Simulation summary

- pristine am-HfO₂ surface, intact adsorbed MeOH, coverage 0.84 per nm²: r2SCAN on r2SCAN+rVV10 geometries (remark: one small patch, and a learned potential made the glass; at best metastable, as a reacted form is lower) change in the vacuum energy level from the adsorbate-free to the adsorbate-covered surface -0.51 eV
- SiO₂(101) (α-cristobalite, 4.9 single silanols/nm²), band of the torsion of OH bonded to Si (mixed with the bend of MoH bonded to two N and O; the highest in wavenumber of 3 such; one mode per cell) at the reacting site after the step O-Mo(NMe2)3* → O-MoH(NMe2)2* + MeN=CH2 (earlier: Mo(NMe2)4 binds at O-H and loses NMe2 as HNMe2), 1.6 nm² cell: rev-vdW-DF2 (remark: such values missed their lab check in r2SCAN+rVV10; the product may have lower forms) harmonic wavenumber 623 cm^-1